Calculated properties

Calculations on intermetallic W4Mo3 (No. 166) with SevenNet-0 (machine-learned potential) yield an elastic constant C11 of 313.4 GPa, an elastic constant C12 of 313.6 GPa, an elastic constant C13 of 270.2 GPa, an elastic constant C33 of 327.1 GPa and an elastic constant C44 of 14.30 GPa.

With BLYP, we obtain for Sc5Ni (P63/mmc) a density of states within about 0.4 eV of the Fermi level of 1.681 states/eV per atom.